First-principles data

Formula & Case & Method & Remark & Closest approach of the molecule's Mo to any inhibitor H atom [Å] & Height of the precursor Mo atom above the topmost heavy atom of the undisturbed layer [Å] & q_Bader of the adsorbed molecule [e] \\
\hline
clean Rh(111) surface & MoO2Cl2 adsorbed on a full inhibitor layer of butanethiol (bound by BuSH → C4H9S* + ½ H2; 7.0 per nm²), 0.99 nm² supercell & r²SCAN+rVV10 & r2SCAN+rVV10's magnetism here may be an artefact & 3.16 & 3.1 & -0.29 \\